Computed values

Calculations on Mo12Ge3Si [Pmmm, No. 47] with r²SCAN yield a stiffness matrix element C11 of 472 GPa, a stiffness matrix element C12 of 149 GPa, a stiffness matrix element C13 of 149 GPa, a stiffness matrix element C22 of 470 GPa, a stiffness matrix element C23 of 149 GPa and a stiffness matrix element C33 of 471 GPa.